Simulation summary

We ran LDA on Bi incorporated on the Pb sublattice ($\mathrm{Bi_{Pb}}$) in MgAu$_2$PbSn$_2$ (R3m) (1 in every 4 substituted) and found that its D(E) averaged from about 0.4 eV below to about 0.4 eV above E$_F$ is 0.374 states/eV per atom.

We ran PBEsol on Mn$_2$FeCo$_3$Ni$_6$ (Pmm2) and found that its D(E) averaged from about 0.4 eV below to about 0.4 eV above E$_F$ is 1.122 states/eV per atom, its near-E$_F$ spin polarization is -17.78 % and its highest spin moment of any atom is 3.105 μ_B.

Experiment gives Fe (Im-3m) a shear modulus of 81.6 GPa (293 K, soft) and a Young's modulus of 197 GPa (298 K). We ran PW91 on iron (Fe) (Fm$\bar{3}$m) (remark: doubtful) and found that its D(E) averaged from about 0.4 eV below to about 0.4 eV above E$_F$ is 1.708 states/eV per atom, its isotropic shear modulus μ (Hill approximation) is 136.0 GPa, its Young's modulus (Voigt–Reuss–Hill average) is 355.4 GPa, its C11 is 416.1 GPa, its C12 is 250.5 GPa and its C44 is 189.7 GPa.

We ran TPSS on a neutral Ge vacancy ($\mathrm{V_{Ge}}$) (site 3 of 5) in Pb$_2$Ge$_5$Si$_5$ (P3m1) (36-atom supercell) and found that its D(E) averaged from about 0.4 eV below to about 0.4 eV above E$_F$ is 0.229 states/eV per atom.

We ran PBE+D3(BJ) on Cd incorporated on the Hg sublattice ($\mathrm{Cd_{Hg}}$) in BaHg (Pm$\bar{3}$m) (1 in every 16 substituted) and found that its D(E) averaged from about 0.4 eV below to about 0.4 eV above E$_F$ is 0.753 states/eV per atom.

We ran r2SCAN on a neutral Sn vacancy ($\mathrm{V_{Sn}}$) (site 6 of 6) in Sn$_6$Ge$_3$Si$_5$ (P1) (28-atom supercell) and found that its D(E) averaged from about 0.4 eV below to about 0.4 eV above E$_F$ is 0.233 states/eV per atom.

When WTiMo2Te8 (Pmm2) is calculated with LDA, the D(E) averaged from about 0.4 eV below to about 0.4 eV above E$_F$ is 0.450 states/eV per atom.

We ran PBE+D3(BJ) on Se incorporated on the Cl sublattice ($\mathrm{Se_{Cl}}$) in TaAsCl (P$\bar{6}$m2) (1 in every 8 substituted) and found that its D(E) averaged from about 0.4 eV below to about 0.4 eV above E$_F$ is 0.465 states/eV per atom.

We ran PBEsol+D3 on Bi substituting for Cu in a sheet of CuO (12.5% Bi) (remark: doubtful) and found that its D(E) averaged from about 0.4 eV below to about 0.4 eV above E$_F$ is 0.344 states/eV per atom.

We ran LDA on Sr$_3$In (Fm$\bar{3}$m) and found that its D(E) averaged from about 0.4 eV below to about 0.4 eV above E$_F$ is 0.798 states/eV per atom.

We ran PBE on Sb substituting for Zn in ZnSiAs2 (R3m) (1 in 7) and found that its D(E) averaged from about 0.4 eV below to about 0.4 eV above E$_F$ is 0.247 states/eV per atom.

When Hf3ZrN4 (Pm-3m) is calculated with PBE, the D(E) averaged from about 0.4 eV below to about 0.4 eV above E$_F$ is 0.276 states/eV per atom.